Calculated properties

single Si adatom on R-3m CaSi2(10-11) with mixed Ca/Si termination, unreconstructed surface, lowest-energy termination
functional: GGA-PBEsol
remark: the same calculation in r2SCAN missed its lab check on pure metals' adatoms; a lower path may exist; may include the magnetism of the slab's underside; uses lower magnetic states in which it wasn't relaxed; this ideal face wouldn't be stable in equilibrium
E_m (⊥ [010]): 2.24 eV

OsAl (space group Pm-3m), interstitial Os, in an open site, not as a dumbbell, lowest such form found
functional: RPBE + dilute-defect thermodynamics
remark: not checked against measurements; uses lower magnetic states in which it wasn't relaxed
E_f^eff (300 °C, stoichiometric): 5.76 eV
effective formation energy at 300 °C with 0.2 at.% excess Al: 6.27 eV
effective formation energy at 300 °C with 0.2 at.% excess Os: 5.25 eV

the gas-phase reaction SiCl3(CH2CH2CH3) + SiH3NHSiH3 → SiCl2(N(SiH3)2)(CH2CH2CH3) + HCl, second reactant: a molecular model of an imide bridge; surface modeled: silicon nitride
functional: PW6B95-D3(BJ)//ωB97X-D3(BJ)
remark: not checked against measurements
ΔH of reaction at 298 K: 11.2 kJ mol⁻¹

low quartz (silicon dioxide), C_O-N_O associate, q = +1
functional: r²SCAN
remark: such values missed their lab check
initial-state chemical shift of the oxygen 1s binding energy for one atom 2.6 Å from the centre of the defect, referenced to the perfect lattice: 1.27 eV
oxygen 1s initial-state chemical shift in binding energy, referenced to the perfect lattice and averaged over the 2 atoms in the lower-valued of 2 distinct sets lying 2.8 Å from the centre of the defect: 1.06 eV
O 1s BE shift vs. defect-free bulk in the initial-state approximation (single atom 2.8 Å from the defect centre, higher-valued of 2 environments at this distance): 1.20 eV
initial-state O 1s core-level binding-energy shift relative to the perfect crystal (single atom 3.1 Å from the defect center, lower value of the 2 inequivalent sites at that distance): 1.08 eV
O 1s BE shift vs. defect-free bulk in the initial-state approximation (single atom 3.1 Å from the defect centre, higher-valued of 2 environments at this distance): 1.16 eV
initial-state chemical shift of the oxygen 1s binding energy for one atom 3.3 Å from the centre of the defect, referenced to the perfect lattice: 1.25 eV

the gas-phase dissociative ionization e⁻ + SnCl3(NEt2) → SnCl2(NEt2) + Cl⁺ + 2 e⁻
functional: ωB97M-V//ωB97X-D3(BJ)
remark: not checked against measurements
thermodynamic threshold energy at 0 K: 16.32 eV

baddeleyite-type hafnium dioxide, Ni_Hf, net spin moment: 2 μB for charge 0, 1 μB for charge -1
functional: HISS
remark: the spin is unsure; a lower electronic state was found; such values missed their lab check
PL band width W(0 K) for electron capture by the 0 state: 0.54 eV

reaction cyclo[CH2CHCHCHCHCH]* → C6H6* + H* on Si-terminated tetragonal WSi2(112)
functional: rev-vdW-DF2
remark: this method missed its lab check
activation energy (E_a) relative to the adsorbed reactant state: 0.86 eV

beta-gallia, N_i, net spin moment: 1 μB for charge +4, 0 μB for charge +3
functional: r²SCAN
remark: the same atoms are lower as another defect; one charge would lose its carrier to a band; such energies were too low in their lab check
vertical PL energy, conduction band electron captured by the defect at q = +4: 1.59 eV

Ti(N(CH3)2)2(HCl)N adsorbed on N/Ti-terminated TiN(100)
functional: rev-vdW-DF2
remark: this method missed its lab check; some starts fell apart, so it may be short-lived
formation energy with Ti(s), CH4(g), NH3(g), HCl(g) and H2(g) as reference species: 2.73 eV

second transition state in the aqueous cleavage of the Ge-F bond of [GeF4-F]⁻ by OH⁻, 3 further explicit waters, etchant at 1 mol/L, associative path; at this point: Ge-F breaks
functional: B3LYP-D4/C-PCM
remark: continuum solvation is poor at so high a charge
distance between the central Ge and the leaving F: 2.882 Å
absolute value of the imaginary frequency: 95 cm⁻¹

dissociation step Mo(HF)NF2(ad) → MoNF2(ad) + HF(ad) on β-Mo2N(001) with mixed Mo/N termination
functional: harmonic transition-state theory on RPBE//rev-vdW-DF2
log10(k_f/s⁻¹) at 200 °C: 10.8
log10(k_f/s⁻¹) at 300 °C: 11.2
log10(k_f/s⁻¹) at 400 °C: 11.5

the reaction Mo(OH)Cl4* → MoCl4* + OH* on Mo(111)
functional: RPBE//rev-vdW-DF2
remark: the path may rise further; only an estimate, as no saddle converged; further bonds break past the saddle
activation energy (E_a) relative to the adsorbed reactant state: 0.01 eV

free-standing (101)-cut membrane of rutile-structured SnO2 (P42/mnm) comprising 6 cationic layers, 2 F in place of one O, substitution density 1 per 27 Å² on each surface
functional: r²SCAN+rVV10
remark: not checked against measurements
avg. cation Bader charge, cation layer no. 1 from surface, avg. of both faces: 2.60 e
avg. cation Bader charge, cation layer no. 2 from surface, avg. of both faces: 2.60 e
avg. cation Bader charge, cation layer no. 3 from surface, avg. of both faces: 2.60 e

H2O2 adsorbate on a distorted, bare cubic TaN(100) slab, coverage 0.65 per nm², reacted: split into 2 × OH (on Ta), 1 O-O bond opened
functional: RPBE
remark: the same calculation in r2SCAN+rVV10 missed its lab check; the thin slab distorts; the surface is metastable, as it has a lower form; other products may be lower
E_ads for reactive adsorption from the gas phase (negative if exothermic): -6.03 eV

tetragonal calcium nickel nitride (CaNiN) (space group P42/mmc), single-crystalline, (101) top surface, I ∥ [010], specularity parameter p = 0 at all surfaces
functional: r²SCAN + a Boltzmann size-effect model
remark: not checked against measurements; its bulk resistivity comes from a calculation that missed its lab check
electrical resistivity at T = 295 K for a square cross-section interconnect line with 5 nm width: 6.92 μΩ cm
electrical resistivity at T = 295 K for a square cross-section interconnect line with 10 nm width: 4.85 μΩ cm
electrical resistivity at T = 295 K for a square cross-section interconnect line with 20 nm width: 3.78 μΩ cm

amorphous In-Ga-Zn-O (In:Ga:Zn = 3:1:2), O atom (bonded to 3 In and 1 Zn at 1.93 to 2.25 Å), melt-quench model no. 3, without defects
functional: HSE06 on r²SCAN geometries
remark: such values missed their lab check; a learned potential made the glass
¹⁷O QCC (C_Q): 3.05 MHz